Computed values

| Crystal | Space group | System | Theory | Remark | Semilocal ionisation energy [eV] | Semilocal electron affinity [eV] |
|---|---|---|---|---|---|---|
| barium beryllium oxide BaBeO$_{2}$ | #64 | (010) surface | r²SCAN+rVV10 | - | 4.98 | 0.40 |
| strontium zinc oxide SrZn$_{3}$O$_{4}$ | #36 | (150) surface | r²SCAN+rVV10 | - | 4.88 | 3.12 |
| vanadium tungsten oxide V$_{2}$W$_{3}$O$_{14}$ | #1 | (001) surface | r²SCAN+rVV10 | - | 9.05 | 7.02 |
| Mg10Al3O4(NH)2(CN2)8F | R3m | (0001) surface | r²SCAN+rVV10 | - | 1.29 | 0.32 |
| WO$_{2}$(SO$_{4}$) | #14 | (100) surface | r²SCAN+rVV10 | - | 9.47 | 7.18 |
| MgCO3 | Cmcm | (100) surface | r²SCAN+rVV10 | about 0.7 eV more on a face of like energy | 6.39 | 1.39 |
| W$_{2}$Sb$_{2}$O$_{11}$ | #155 | (0001) surface | r²SCAN+rVV10 | - | 9.32 | 5.67 |
| MoCdSr2O6 | P21/c | (010) facet, against: GaAs | r2SCAN meta-GGA | - | 6.45 | 3.63 |